| crystal | symmetry | case | method | remark | result |
|---|---|---|---|---|---|
| (001)-oriented gamma-manganese(IV) oxide surface | C2/m, No. 12 | 10.5 Å thin film | r2SCAN | not the ground state | surface energy per unit area 0.97 J m⁻² |
| Hf$_2$Ni$_2$AlSb | I$\bar{4}$2d, No. 122 | - | PBEsol | doubtful | harmonic average of the effective mass of holes over crystal directions 0.657 m₀ |
| Mg$_2$Y$_2$Rh$_4$SnSi$_3$ | Cm, No. 8 | - | HSE06 | doubtful: it includes the strain energy of another functional's geometry | formation energy per atom -0.96 eV per atom |
| Cs$_3$KAg$_2$Sb$_2$ | Pm, No. 6 | neutral antimony antisite on the silver site (SbAg), 32-site supercell, all Δμ = 0 relative to the elemental phases | r2SCAN+D3(BJ)-ATM | - | E$_f$ 0.18 eV |